First-principles data

| crystal | theory | remark | result |
|---|---|---|---|
| P63/mmc BN(0001) on Pnma ThSe2(001) | r2SCAN+rVV10 | - | W_sep 0.334 J m⁻²; d_min (film–substrate) 3.19 Å; interface dipole potential step ΔV -0.881 eV |
| MgBr2(0001) [P-3m1]/SrMg2As2(0001) [P-3m1] junction | r2SCAN+rVV10 | - | W_sep 0.199 J m⁻²; d_min (film–substrate) 3.23 Å; interface dipole potential step ΔV -0.377 eV |
| Ag(100) [Fm-3m]/SrTiO3(100) [Pm-3m] junction | r2SCAN+rVV10 | this method failed a lab check: work of separation | W_sep 1.06 J m⁻² |
| Fm-3m Pt(110) on I4/mmm Dy2O2Te(103) | r2SCAN+rVV10 | this method failed a lab check: work of separation | W_sep 2.21 J m⁻² |
| NaCl(110) [Fm-3m]/Te2O5(001) [P21] junction, fit 2 | r2SCAN+rVV10 | - | W_sep 0.451 J m⁻²; d_min (film–substrate) 2.26 Å; interface dipole potential step ΔV 0.134 eV |
| P-3m1 Sc2C(0001) on P63/mmc AuSn(0001) | r2SCAN+rVV10 | - | W_sep 2.64 J m⁻²; d_min (film–substrate) 2.67 Å; work function of the film minus that of the substrate 0.193 eV |
| V(100) [Im-3m]/PtSi(100) [Pnma] junction, fit 3 | r2SCAN+rVV10 | - | W_sep 4.42 J m⁻²; d_min (film–substrate) 2.35 Å; work function of the film minus that of the substrate -1.13 eV |
| Os(0001) in contact with WO3(−101) (monoclinic tungsten trioxide type) | r2SCAN+rVV10 | this method failed a lab check: a work of adhesion's change between two substrates | W_sep 0.830 J m⁻²; effective work of adhesion min(W_sep, 2γ_metal) 0.827 J m⁻²; θ_c 141 ° |